{"compound": "the gas-phase dissociative electron attachment e⁻ + dmamp → (CH3)2NCH2C(CH3)2 + O⁻", "system": "parent molecule: 1-dimethylamino-2-methyl-2-propoxyl radical", "method": "CCSD(T)//ωB97X-D3(BJ)", "remark": "not checked against measurements", "0 K thermochemical limit for the reaction [eV]": 2.47}
{"compound": "F⁺ fragment ion production via e⁻ + CF3CF2CH3 → CH3CF2CF2 + F⁺ + 2e⁻ in the gas phase", "system": "parent molecule: 1,1,1,2,2-pentafluoropropane", "method": "B2GP-PLYP-D3(BJ)//ωB97X-D3(BJ)", "remark": "this method's mean absolute error is over its lab check's limit", "0 K thermochemical limit for the reaction [eV]": 22.65}
{"compound": "gas-phase dissociative electron attachment e⁻ + n-C5H12 → CH3CH2CH2CH2CH2 + H⁻", "system": "parent molecule: pentane", "method": "CCSD(T)//ωB97X-D3(BJ)", "remark": "not checked against measurements", "0 K thermochemical limit for the reaction [eV]": 3.58}
{"compound": "W(NH2)2⁺ + NH2 + 2e⁻ channel in electron ionization of gas-phase W(NH2)3", "method": "CCSD(T)//ωB97X-D3(BJ)", "remark": "not checked against measurements", "0 K thermochemical limit for the reaction [eV]": 10.63}
{"compound": "gas-phase dissociative electron attachment e⁻ + n-C3F7OCF=CF2 → CF3CFCF2OCFCF2 + F⁻", "system": "parent molecule: perfluoro(propyl vinyl ether)", "method": "PBE0-D3(BJ)//ωB97X-D3(BJ)", "remark": "not checked against measurements", "0 K thermochemical limit for the reaction [eV]": 1.57}
{"compound": "gas-phase dissociative electron attachment e⁻ + SiHMeCl → SiMeCl⁻ + H", "method": "CCSD(T)//ωB97X-D3(BJ)", "remark": "not checked against measurements", "0 K thermochemical limit for the reaction [eV]": 1.58}
{"compound": "the gas-phase dissociative ionization e⁻ + TeMe(NHMe) → Te(NHMe) + CH3⁺ + 2 e⁻", "method": "B2GP-PLYP-D3(BJ)//ωB97X-D3(BJ)", "remark": "not checked against measurements", "0 K thermochemical limit for the reaction [eV]": 11.83}
{"compound": "SiH(OH)2 + H⁻ channel of DEA to gaseous SiH2(OH)2", "method": "CCSD(T)//ωB97X-D3(BJ)", "remark": "not checked against measurements", "0 K thermochemical limit for the reaction [eV]": 3.33}
{"compound": "gas-phase ion-pair formation e⁻ + AlH2(NMe2) → AlH(NMe2)⁺ + H⁻ + e⁻", "method": "PBE0-D3(BJ)//ωB97X-D3(BJ)", "remark": "not checked against measurements", "0 K thermochemical limit for the reaction [eV]": 9.61}
{"compound": "gas-phase dissociative ionization e⁻ + In(OEt) → In + OEt⁺ (rearranged) + 2 e⁻", "method": "r2SCAN-D4//ωB97X-D3(BJ)", "remark": "not checked against measurements", "0 K thermochemical limit for the reaction [eV]": 9.70}
{"compound": "PtF4⁺ + F + 2e⁻ channel in electron ionization of gaseous PtF5", "method": "r2SCAN-D4//ωB97X-D3(BJ)", "remark": "not checked against measurements", "0 K thermochemical limit for the reaction [eV]": 13.62}
{"compound": "electron-impact ion-pair formation from gas-phase C2F5CH=CH2 giving CH2CHCF2CF2⁺ and F⁻", "system": "parent molecule: 3,3,4,4,4-pentafluoro-1-butene", "method": "r2SCAN-D4//ωB97X-D3(BJ)", "remark": "not checked against measurements", "0 K thermochemical limit for the reaction [eV]": 10.22}
{"compound": "gas-phase dissociative ionization e⁻ + Mn(MeCp)(CO) → Mn(CO) + MeCp⁺ + 2 e⁻", "method": "ωB97M-V//ωB97X-D3(BJ)", "remark": "not checked against measurements; a ground state's spin is unsure; a ligand is only loosely held, with no true bond", "0 K thermochemical limit for the reaction [eV]": 10.74}
{"compound": "the gas-phase dissociative ionization e⁻ + BMe(NMe3) → BMe⁺ + NMe3 + 2 e⁻", "method": "ωB97M-V//ωB97X-D3(BJ)", "remark": "not checked against measurements", "0 K thermochemical limit for the reaction [eV]": 9.29}
{"compound": "dissociative electron attachment to gas-phase ZrCl(NH2)2 producing ZrCl(NH2)⁻ and NH2", "method": "PBE0-D3(BJ)//ωB97X-D3(BJ)", "remark": "not checked against measurements", "0 K thermochemical limit for the reaction [eV]": 3.65}
{"compound": "gas-phase dissociative ionization e⁻ + ZrCl4(OMe2) → ZrCl3(OMe2) + Cl⁺ + 2 e⁻", "method": "ωB97M-V//ωB97X-D3(BJ)", "remark": "not checked against measurements", "0 K thermochemical limit for the reaction [eV]": 17.66}
{"compound": "gas-phase dissociative ionization e⁻ + InH2(hmds) → InH2⁺ + hmds + 2 e⁻", "system": "hmds: bis(trimethylsilyl)amido", "method": "PBE0-D3(BJ)//ωB97X-D3(BJ)", "remark": "not checked against measurements", "0 K thermochemical limit for the reaction [eV]": 10.07}
{"compound": "the gas-phase dissociative ionization e⁻ + SiHFBrI → SiFBrI + H⁺ + 2 e⁻", "method": "ωB97M-V//ωB97X-D3(BJ)", "remark": "not checked against measurements", "0 K thermochemical limit for the reaction [eV]": 17.27}
{"compound": "gas-phase ion-pair formation e⁻ + InEt2 → InEt⁺ + C2H5⁻ + e⁻", "method": "CCSD(T)//ωB97X-D3(BJ)", "remark": "not checked against measurements", "0 K thermochemical limit for the reaction [eV]": 8.11}
{"compound": "dissociative electron attachment to gas-phase CF3CN producing CF3⁻ and CN", "system": "parent molecule: trifluoroacetonitrile", "method": "PBE0-D3(BJ)//ωB97X-D3(BJ)", "remark": "not checked against measurements", "0 K thermochemical limit for the reaction [eV]": 3.36}
{"compound": "the gas-phase dissociative ionization e⁻ + GeN → Ge + N⁺ + 2 e⁻", "system": "parent molecule: germanium mononitride", "method": "ωB97M-V//ωB97X-D3(BJ)", "remark": "not checked against measurements; an atom's spin-orbit lowering may be too small", "0 K thermochemical limit for the reaction [eV]": 17.99}
{"compound": "the gas-phase dissociative ionization e⁻ + SiMe(OEt)3 → SiMe(OEt)2 + OEt⁺ (rearranged) + 2 e⁻", "method": "B2GP-PLYP-D3(BJ)//ωB97X-D3(BJ)", "remark": "not checked against measurements", "0 K thermochemical limit for the reaction [eV]": 11.51}
{"compound": "gas-phase ion-pair formation e⁻ + RhCp(C2Me2)(CO) → Rh(C2Me2)(CO)⁺ + Cp⁻ + e⁻", "system": "C2Me2: 2-butyne", "method": "B2GP-PLYP-D3(BJ)//ωB97X-D3(BJ)", "remark": "not checked against measurements", "0 K thermochemical limit for the reaction [eV]": 8.73}
{"compound": "gas-phase ion-pair formation e⁻ + SiMe2(NEtMe) → SiMe2⁻ + NEtMe⁺ (rearranged) + e⁻", "method": "ωB97M-V//ωB97X-D3(BJ)", "remark": "not checked against measurements", "0 K thermochemical limit for the reaction [eV]": 7.61}
{"compound": "dissociative electron attachment to gas-phase Pd(OH)2 producing Pd(OH)⁻ and OH", "method": "B2GP-PLYP-D3(BJ)//ωB97X-D3(BJ)", "remark": "not checked against measurements", "0 K thermochemical limit for the reaction [eV]": 0.89}
{"compound": "gas-phase dissociative ionization e⁻ + GaH3(SMe2) → GaH3 + Me2S⁺ + 2 e⁻", "method": "CCSD(T)//ωB97X-D3(BJ)", "remark": "not checked against measurements", "0 K thermochemical limit for the reaction [eV]": 9.38}
{"compound": "ion-pair production in the gas phase (e + GaF2(OH) → GaF2⁺ + OH⁻ + e)", "method": "B2GP-PLYP-D3(BJ)//ωB97X-D3(BJ)", "remark": "not checked against measurements", "0 K thermochemical limit for the reaction [eV]": 11.74}
{"compound": "gas-phase dissociative ionization e⁻ + triaz → CH3CHNNNCH(CH3)2⁺ + CH3 + 2 e⁻", "system": "parent molecule: the neutral radical of the 1,3-diisopropyltriazenido ligand", "method": "PBE0-D3(BJ)//ωB97X-D3(BJ)", "remark": "not checked against measurements", "0 K thermochemical limit for the reaction [eV]": 9.22}
{"compound": "the gas-phase ion-pair formation e⁻ + MgH(NEtMe) → Mg(NEtMe)⁺ (rearranged) + H⁻ + e⁻", "method": "B2GP-PLYP-D3(BJ)//ωB97X-D3(BJ)", "remark": "not checked against measurements", "0 K thermochemical limit for the reaction [eV]": 9.02}
{"compound": "gas-phase dipolar dissociation e⁻ + CH2FCH2F → CH2F⁺ + CH2F⁻ + e⁻", "system": "parent molecule: 1,2-difluoroethane", "method": "CCSD(T)//ωB97X-D3(BJ)", "remark": "not checked against measurements", "0 K thermochemical limit for the reaction [eV]": 12.72}
{"compound": "Zr(OH)2 + Cl⁻ channel of DEA to gaseous ZrCl(OH)2", "method": "ωB97M-V//ωB97X-D3(BJ)", "remark": "not checked against measurements; a ground state's spin is unsure", "0 K thermochemical limit for the reaction [eV]": 1.93}
{"compound": "gas-phase dissociative ionization e⁻ + GaMe2F → GaMe2 + F⁺ + 2 e⁻", "method": "CCSD(T)//ωB97X-D3(BJ)", "remark": "not checked against measurements", "0 K thermochemical limit for the reaction [eV]": 23.23}